First-principles data

compound & system & theory & remark & QCC C_Q for Zn-67 [MHz] \\
\hline
amorphous form of InGaZnO$_4$ & Zn atom (bonded to 4 O at 1.94 to 2.00 Å), quenched, defect-free, sample ID 8 & r2SCAN with semicore states & such values missed their lab check; a learned potential made the glass & 16.5 \\